First-principles data

The reaction Si-O + HBr → Si-Br + H-O of one molecule with one Si-O bond in a-SiO2 (normal density, bond-switching model) (typical-bond average, N = 3) was studied in r2SCAN on r2SCAN+rVV10 geometries (remark: barely checked against measurements; the glass is a bond-switching model; probably about 0.2 eV too low, to judge by coupled cluster on molecules; at some sites the attacked bond doesn't fully break; at some sites a higher saddle may lie on the way), where its TS energy (relative to the isolated molecule and bare glass) equals 2.33 eV and its barrier height from the molecule's lowest-energy configuration adjacent to the bond equals 1.47 eV.

The reaction Hf-O + NH3 → Hf-NH2 + H-O of one molecule with one Hf-O bond in Hf2Si2O5N2 glass (one representative bond, d(Hf–O) = 2.33 Å, attacked Hf bound to 5 O + 2 N, leaving O to 1 Si + 2 Hf, angles to the bond at O = 87°, 108°) was studied in rev-vdW-DF2 on r2SCAN+rVV10 geometries (remark: barely checked against measurements; a learned potential made the glass; other bonds change too; probably about 0.2 eV too low, to judge by coupled cluster on molecules; the search is unsure in glasses with a metal; the attacked bond doesn't fully break), where its TS energy (relative to the isolated molecule and bare glass) equals 1.80 eV.

Within rev-vdW-DF2//r2SCAN+rVV10, the etch step (*Ge)2(*GeH)Ge(OH) + HCl(g) → (*Ge)2GeCl(OH) + *GeH2 (HCl breaking the Ge-Ge dimer bond) on Ge(100)-(2×1), with one OH and one H on each dimer, and every OH on the same side of the row (at the Ge that starts bonded to O at 1.80, Ge at 2.44, Ge at 2.45 and Ge at 2.51 Å, whose 2.51 Å bond breaks, 1.28 nm² cell) (remark: r2SCAN+rVV10 missed its lab check on barriers; a higher saddle may lie on the way; a lower path may exist) is found to have an E(TS) − E(separated reactants) of 0.74 eV and an E_a,rev of 1.40 eV.

The reaction Si-CH3 + CH3OH → Si-OCH3 + CH4 of one molecule with one Si-CH3 bond in hydrogenated a-SiC containing 42 atom % H (Si40C44H60 supercell) (lowest located in a site search for this bond type) was studied in r2SCAN+rVV10 (remark: barely checked against measurements; the glass is a bond-switching model; probably about 0.2 eV too low, to judge by coupled cluster on molecules), where its TS energy (relative to the isolated molecule and bare glass) equals 1.60 eV.

Within HSE06-D3(BJ)//r2SCAN+rVV10, the ligand transfer F* + Zn(CH3)2 → CH3* + ZnF(CH3), which hands CH3 to a top In atom (originally bonded to 3 O and 3 F) on fluorinated (111) surface of cubic bixbyite In2O3, 3.4 F atoms/nm² (in-plane supercell area: 1.78 nm2) (remark: r2SCAN+rVV10 missed its lab check on barriers; a higher saddle may lie on the way; the barrier may be largely the molecule's release from another site) is found to have an energy of the transition state relative to the isolated reactants of 0.21 eV and a barrier for the reverse step, starting from the adsorbed products of 0.92 eV.

The reaction O-AlMe(OiPr)* + O3 → O-AlMe(OCMe2-OOOH)* (oxidant's insertion; following O-H* + AlMe2(OiPr) → O-AlMe(OiPr)* + CH4; the grafted Al is bonded to one O and one OH of the surface) on hydroxylated α-Al2O3(0001) with 15.3 bridging OH/nm² (1.37 nm² simulation cell) was studied in ωB97M-V//r2SCAN+rVV10 (remark: not checked against measurements; a barrierless path may exist; a higher saddle may lie on the way; a lower path may exist; a spin crossing wasn't calculated; one determinant describes ozone poorly), where its apparent activation energy (TS relative to the separated reactants) equals 0.12 eV and its E_a,rev equals 2.91 eV.

The reaction Si-O + CH3OH → Si-OCH3 + H-O of one molecule with one Si-O bond in organosilicate glass (SiCOH) with CH2 as a quarter of its bridges (modelled as Si32C16O48H32) (at one 1.62 Å bond picked as typical, with the attacked Si bonded to 3 O and 1 C, and the leaving O to 2 Si at an angle of 133° to the bond) was studied in PBE0-D3(BJ) on r2SCAN+rVV10 geometries (remark: barely checked against measurements; the glass is a bond-switching model; probably about 0.2 eV too low, to judge by coupled cluster on molecules; the highest of 2 saddles), where its TS energy (relative to the isolated molecule and bare glass) equals 1.98 eV and its barrier height from the molecule's lowest-energy configuration adjacent to the bond equals 2.63 eV.

Within rev-vdW-DF2 on r2SCAN+rVV10 geometries, the reaction La-O + NH3 → La-NH2 + H-O of one molecule with one La-O bond in amorphous La2O3 (at one 2.55 Å bond picked for a low transition state, with the attacked La bonded to 6 O, and the leaving O to 4 La at angles of 89°, 94° and 122° to the bond) (remark: barely checked against measurements; a learned potential made the glass; other bonds change too; probably about 0.2 eV too low, to judge by coupled cluster on molecules; the search is unsure in glasses with a metal; the attacked bond doesn't fully break) is found to have a TS energy (relative to the isolated molecule and bare glass) of 0.08 eV.